- Ca2Ir4ZnSi3 [P-4m2]: PET-OMAD-S (machine-learned potential) (remark: without LO-TO splitting) highest optical phonon frequency at Γ 449 1/cm
- Ti6NbAl5 [P2/m], strained +4.5% in shear between [100] and [010]: PET-OMAD-S (machine-learned potential) strain energy 7.962 meV atom⁻¹, stress in shear 3.507 GPa
- SrAu2B2 [Fddd]: SCAN near-Fermi-level density of states (DOS, window half-width ≈ 0.2 eV) 0.358 states/eV per atom
- Cu2HfTe3 [C2/m], -2.4% uniaxial strain parallel to [100]: DFT (r2SCAN) strain energy 3.789 meV atom⁻¹, uniaxial normal stress (compression negative) -1.989 GPa
- Ga5AlN3Sb3 [Cm]: DFT (r2SCAN) near-Fermi-level density of states (DOS, window half-width ≈ 0.4 eV) 0.198 states/eV per atom
- Sc4P2SbAsO16 [Immm]: DFT (r2SCAN) median optical excitation energy 9.294 eV
- Ti4MnAu3 [P4/mmm]: r2SCAN+rVV10 (remark: doubtful: it includes the strain energy of another functional's geometry) enthalpy of formation -0.39 eV per atom
- AuVS2 [R-3m]: PET-MAD-S 1.6 (machine-learned potential) lowest zone-centre optic mode frequency (negative when imaginary) 86.19 1/cm
- TiVCSi [P-3m1], -2.4% uniaxial strain parallel to [0001]: PET-OMAD-S (machine-learned potential) V/N 11.7 Å3/atom
- Cd6Si2NF [Fm-3m]: DFT (PBEsol) (remark: without LO-TO splitting) highest optical phonon frequency at Γ 381 1/cm
- Ca4ZnCu5In2 [Amm2]: PET-OMAD-S (machine-learned potential) lowest zone-centre optic mode frequency (negative when imaginary) 66.32 1/cm
- Pt4NiCd [P4/mmm]: MACE-MPA-0 (machine-learned potential) lowest zone-centre optic mode frequency (negative when imaginary) 53.03 1/cm
- Sc8Ru6CoRh [Cmmm], +1.5% uniaxial strain parallel to [010]: DFT (r2SCAN) largest Ru–ligand distance in the first coordination shell 2.777 Å, mean lateral strain ε_lat -0.376 %
- Li7TaO6 [R3]: HSE06+BSE median optical excitation energy 8.675 eV
- Ca2YSe3 [P-3m1]: DFT (LDA) near-Fermi-level density of states (DOS, window half-width ≈ 0.2 eV) 0.249 states/eV per atom
- Cu2TiS2Te [Imm2]: DFT (r2SCAN) V/N 21.1 Å3/atom